With r²SCAN, we obtain for cubic Sr₃Pd₆Ga₂ (#229) a Pd 4d PDOS per atom integrated over occupied states of 9.5, an occupied Pd 4d band center relative to the Fermi level of -2.92 eV, a Ga 4s PDOS per atom integrated over occupied states of 1.4, an occupied Ga 4s band center relative to the Fermi level of -6.61 eV, a Ga 4p PDOS per atom integrated over occupied states of 2.3 and an occupied Ga 4p band center relative to the Fermi level of -3.01 eV. Calculations on monoclinic CaMnAl₁₁ (#12) with r²SCAN yield a Mn 3d PDOS per atom integrated over occupied states of 6.0, an occupied Mn 3d band center relative to the Fermi level of -2.45 eV, an Al 3p PDOS per atom integrated over occupied states of 2.2 and an occupied Al 3p band center relative to the Fermi level of -4.17 eV. With r²SCAN, we obtain for orthorhombic ZrCoNi (#74) a Zr 4d PDOS per atom integrated over occupied states of 3.2, an occupied Zr 4d band center relative to the Fermi level of -2.59 eV, a Co 3d PDOS per atom integrated over occupied states of 7.8, an occupied Co 3d band center relative to the Fermi level of -2.43 eV, a Ni 3d PDOS per atom integrated over occupied states of 8.8 and an occupied Ni 3d band center relative to the Fermi level of -2.31 eV. With r²SCAN+U+rVV10, we obtain for MnGa2Br2Cl6 (C2/m) a Mn 3d PDOS per atom integrated over occupied states of 5.2, a band center ε_3d − E_VBM of occupied Mn states of -2.76 eV, a Ga 4s PDOS per atom integrated over occupied states of 0.9, a band center ε_4s − E_VBM of occupied Ga states of -7.87 eV, a Ga 4p PDOS per atom integrated over occupied states of 1.5 and a Br 4p PDOS per atom integrated over occupied states of 5.3. With r²SCAN, we obtain for CuAgZnGa (F-43m) a Cu 3d PDOS per atom integrated over occupied states of 9.8, an occupied Cu 3d band center relative to the Fermi level of -3.60 eV, an Ag 4d PDOS per atom integrated over occupied states of 9.8, an occupied Ag 4d band center relative to the Fermi level of -6.07 eV, a Zn 3d PDOS per atom integrated over occupied states of 10 and an occupied Zn 3d band center relative to the Fermi level of -8.16 eV. With r²SCAN, we obtain for CsPaOsO6 (Imma) an Os 5d PDOS per atom integrated over occupied states of 5.0, an occupied Os 5d band center relative to the Fermi level of -5.37 eV, an O 2p PDOS per atom integrated over occupied states of 4.7 and an occupied O 2p band center relative to the Fermi level of -3.62 eV. Calculations on CrV3O10 (P-4m2) with r²SCAN+U+rVV10 yield a Cr 3d PDOS per atom integrated over occupied states of 3.9, an occupied Cr 3d band center relative to the Fermi level of -5.35 eV, a V 3d PDOS per atom integrated over occupied states of 2.9, an occupied V 3d band center relative to the Fermi level of -5.08 eV, an O 2p PDOS per atom integrated over occupied states of 4.7 and an occupied O 2p band center relative to the Fermi level of -4.23 eV. With r²SCAN, we obtain for trigonal Ba₄Cr₂NbS₉ (#150) a Ba 5p PDOS per atom integrated over occupied states of 6.0, a band center ε_5p − E_VBM of occupied Ba states of -13.50 eV, a Cr 3d PDOS per atom integrated over occupied states of 4.7, a band center ε_3d − E_VBM of occupied Cr states of -2.96 eV, a Nb 4d PDOS per atom integrated over occupied states of 3.9 and a S 3p PDOS per atom integrated over occupied states of 5.0. With r²SCAN, we obtain for trigonal Pu₂H₃Cl (#164) a Pu 6d PDOS per atom integrated over occupied states of 1.7, an occupied Pu 6d band center relative to the Fermi level of -4.81 eV, a Pu 5f PDOS per atom integrated over occupied states of 5.7, an occupied Pu 5f band center relative to the Fermi level of -0.86 eV, a H 1s PDOS per atom integrated over occupied states of 1.0 and an occupied H 1s band center relative to the Fermi level of -5.26 eV. With r²SCAN, we obtain for tetragonal ScHf₄NbSi₄ (#83) a Si 3p PDOS per atom integrated over occupied states of 3.0 and an occupied Si 3p band center relative to the Fermi level of -3.35 eV. Calculations on orthorhombic La₂CoO₅ (#62) with r²SCAN+U yield an O 2p PDOS per atom integrated over occupied states of 4.8 and an occupied O 2p band center relative to the Fermi level of -1.92 eV. With r²SCAN+U, we obtain for monoclinic Na₃ScCr₂O₆ (#12) a Sc 3d PDOS per atom integrated over occupied states of 1.2, a band center ε_3d − E_VBM of occupied Sc states of -3.32 eV, a Cr 3d PDOS per atom integrated over occupied states of 4.1, a band center ε_3d − E_VBM of occupied Cr states of -1.93 eV, an O 2p PDOS per atom integrated over occupied states of 5.1 and a band center ε_2p − E_VBM of occupied O states of -2.85 eV. With r²SCAN, we obtain for ThNi2Si2 (I4/mmm) a Th 6d PDOS per atom integrated over occupied states of 3.0, an occupied Th 6d band center relative to the Fermi level of -3.05 eV, a Th 5f PDOS per atom integrated over occupied states of 0.5, an occupied Th 5f band center relative to the Fermi level of -2.17 eV, a Ni 3d PDOS per atom integrated over occupied states of 8.9 and an occupied Ni 3d band center relative to the Fermi level of -2.22 eV. With r²SCAN, we obtain for BaMg2InGe (I4mm) a Ba 5p PDOS per atom integrated over occupied states of 6.0, an occupied Ba 5p band center relative to the Fermi level of -13.87 eV, an In 5s PDOS per atom integrated over occupied states of 1.5, an occupied In 5s band center relative to the Fermi level of -5.62 eV, an In 5p PDOS per atom integrated over occupied states of 3.2 and an occupied In 5p band center relative to the Fermi level of -1.82 eV. With r²SCAN, we obtain for orthorhombic La₃Au₂In₉ (#71) an In 5s PDOS per atom integrated over occupied states of 1.1, an occupied In 5s band center relative to the Fermi level of -5.89 eV, an In 5p PDOS per atom integrated over occupied states of 2.1 and an occupied In 5p band center relative to the Fermi level of -3.07 eV. With r²SCAN, we obtain for tetragonal CePd₂GeSi (#107) a Ge 4s PDOS per atom integrated over occupied states of 1.3, an occupied Ge 4s band center relative to the Fermi level of -9.06 eV, a Ge 4p PDOS per atom integrated over occupied states of 2.9, an occupied Ge 4p band center relative to the Fermi level of -3.13 eV, a Si 3p PDOS per atom integrated over occupied states of 2.8 and an occupied Si 3p band center relative to the Fermi level of -3.38 eV. With r²SCAN, we obtain for cubic Ca₆Pb₂NH (#225) a H 1s PDOS per atom integrated over occupied states of 1.7 and a band center ε_1s − E_VBM of occupied H states of -5.08 eV. Calculations on PtGe2 (Pnnm) with r²SCAN yield a Pt 5d PDOS per atom integrated over occupied states of 8.9, an occupied Pt 5d band center relative to the Fermi level of -4.05 eV, a Ge 4s PDOS per atom integrated over occupied states of 1.5, an occupied Ge 4s band center relative to the Fermi level of -8.43 eV, a Ge 4p PDOS per atom integrated over occupied states of 2.6 and an occupied Ge 4p band center relative to the Fermi level of -3.60 eV. With r²SCAN, we obtain for trigonal Mg₃Au (#165) an Au 5d PDOS per atom integrated over occupied states of 9.8 and an occupied Au 5d band center relative to the Fermi level of -5.28 eV. With r²SCAN, we obtain for rhombohedral La₂Rh₃Ir (#166) an Ir 5d PDOS per atom integrated over occupied states of 7.9 and an occupied Ir 5d band center relative to the Fermi level of -2.54 eV. Calculations on LaYCo2Sn2C (Cm) with r²SCAN yield a C 2p PDOS per atom integrated over occupied states of 3.2 and an occupied C 2p band center relative to the Fermi level of -4.14 eV. Calculations on tetragonal Ag₂ScGaSe₄ (#82) with r²SCAN+rVV10 yield an Ag 4d PDOS per atom integrated over occupied states of 9.8, a band center ε_4d − E_VBM of occupied Ag states of -2.89 eV, a Sc 3d PDOS per atom integrated over occupied states of 1.6, a band center ε_3d − E_VBM of occupied Sc states of -1.88 eV, a Ga 4s PDOS per atom integrated over occupied states of 1.0 and a band center ε_4s − E_VBM of occupied Ga states of -7.38 eV. With r²SCAN+rVV10, we obtain for triclinic Cs₂TiSe₂S (#2) a S 3p PDOS per atom integrated over occupied states of 4.8 and a band center ε_3p − E_VBM of occupied S states of -2.32 eV. With r²SCAN+U, we obtain for cubic Cs₃CeF₆ (#225) a F 2p PDOS per atom integrated over occupied states of 5.6 and a band center ε_2p − E_VBM of occupied F states of -5.51 eV. With r²SCAN, we obtain for trigonal Ti₃CPN (#164) a Ti 3d PDOS per atom integrated over occupied states of 2.7, an occupied Ti 3d band center relative to the Fermi level of -3.25 eV, a C 2p PDOS per atom integrated over occupied states of 3.4, an occupied C 2p band center relative to the Fermi level of -3.37 eV, a P 3p PDOS per atom integrated over occupied states of 3.7 and an occupied P 3p band center relative to the Fermi level of -3.76 eV. Calculations on KHgPdF6 (C2) with r²SCAN yield a F 2p PDOS per atom integrated over occupied states of 5.6 and a band center ε_2p − E_VBM of occupied F states of -3.69 eV. Calculations on Sc6Ru5 (Immm) with r²SCAN yield a Sc 3d PDOS per atom integrated over occupied states of 1.8, an occupied Sc 3d band center relative to the Fermi level of -1.87 eV, a Ru 4d PDOS per atom integrated over occupied states of 7.6 and an occupied Ru 4d band center relative to the Fermi level of -1.82 eV. With r²SCAN+rVV10, we obtain for monoclinic Nb₂MoTe₆ (#12) a Te 5p PDOS per atom integrated over occupied states of 4.1 and an occupied Te 5p band center relative to the Fermi level of -3.04 eV. Calculations on monoclinic La₃CF₅ (#15) with r²SCAN yield a La 5d PDOS per atom integrated over occupied states of 1.3, a band center ε_5d − E_VBM of occupied La states of -3.60 eV, a La 4f PDOS per atom integrated over occupied states of 0.2, a band center ε_4f − E_VBM of occupied La states of -2.43 eV, a C 2p PDOS per atom integrated over occupied states of 3.0 and a band center ε_2p − E_VBM of occupied C states of -0.50 eV. Calculations on X2-Y2SiO5 (C2/c) with r²SCAN yield an Y 4d PDOS per atom integrated over occupied states of 1.1, a band center ε_4d − E_VBM of occupied Y states of -2.33 eV, a Si 3p PDOS per atom integrated over occupied states of 0.9, a band center ε_3p − E_VBM of occupied Si states of -3.79 eV, an O 2p PDOS per atom integrated over occupied states of 5.0 and a band center ε_2p − E_VBM of occupied O states of -1.96 eV. With r²SCAN, we obtain for monoclinic Sc₆Zr₂O (#12) a Sc 3d PDOS per atom integrated over occupied states of 1.8, an occupied Sc 3d band center relative to the Fermi level of -0.92 eV, a Zr 4d PDOS per atom integrated over occupied states of 3.1, an occupied Zr 4d band center relative to the Fermi level of -1.02 eV, an O 2p PDOS per atom integrated over occupied states of 5.0 and an occupied O 2p band center relative to the Fermi level of -6.34 eV. With r²SCAN, we obtain for YScRuO6 (P-31c) an Y 4d PDOS per atom integrated over occupied states of 1.1, an occupied Y 4d band center relative to the Fermi level of -3.33 eV, a Sc 3d PDOS per atom integrated over occupied states of 1.2, an occupied Sc 3d band center relative to the Fermi level of -3.25 eV, a Ru 4d PDOS per atom integrated over occupied states of 5.4 and an occupied Ru 4d band center relative to the Fermi level of -4.91 eV.